When the bond scission of adsorbed CHC(O)CCHO that gives CC(O)CCHO* and H* on iridium (100) is calculated with rev-vdW-DF2, the C-H distance in the transition state (breaking bond) is 1.51 Å, the magnitude of the transition state's imaginary frequency (rigid slab) is 868 cm-1, the net Bader charge on the adsorbate in the transition state is -0.90 e and the zero-point correction to the forward barrier is -0.16 eV.